Simulation summary

[RPBE] MoSe2, free-standing 2D crystal, +1% biaxial strain in its plane (remark: without LO-TO splitting): highest optical phonon frequency at Γ = 327 cm^-1